1. Ti3NbC4 [Cmmm, no. 65]: r²SCAN+rVV10 total magnetic moment per atom 0.0 μB/atom
2. Ta5Mo4Fe [R-3m, no. 166]: r²SCAN total magnetic moment per atom 0.0 μB/atom
3. Mn2SiS4 [Pnma]: GGA-PBEsol total magnetic moment per atom 0.0 μB/atom
4. CsSbS2 [P21/c]: r²SCAN total magnetic moment per atom 0.0 μB/atom
5. K4HfTe4 [P42/nmc]: r²SCAN+rVV10 total magnetic moment per atom 0.0 μB/atom
6. Zn7Ta8MoO28 [P1]: r²SCAN total magnetic moment per atom 0.0 μB/atom
7. Tl2TeS3 [Pnma]: r²SCAN total magnetic moment per atom 0.0 μB/atom
8. GeNb2O6 [C2/c, no. 15]: HSE06 total magnetic moment per atom 0.0 μB/atom
9. AgCuCdSnSe4 [I-4, no. 82]: r²SCAN+rVV10 total magnetic moment per atom 0.0 μB/atom
10. Ti2V4O9 [P-3c1, no. 165]: r²SCAN total magnetic moment per atom 0.0 μB/atom
11. 1T-TaTe2 [P-3m1, no. 164]: rev-vdW-DF2 total magnetic moment per atom 0.0 μB/atom
12. Sc2GeSe [I41/amd]: r²SCAN total magnetic moment per atom 0.0 μB/atom
13. Na2MgBr2Cl2 [Cmmm, no. 65]: r²SCAN+rVV10 total magnetic moment per atom 0.0 μB/atom
14. Tl24MgHg7Br40 [I-4m2]: HSEsol total magnetic moment per atom 0.0 μB/atom
15. Sc2OsGa [P4/mmm, no. 123]: r²SCAN total magnetic moment per atom 0.0 μB/atom
16. Bi8Sb7AsO32 [P-1]: r²SCAN total magnetic moment per atom 0.0 μB/atom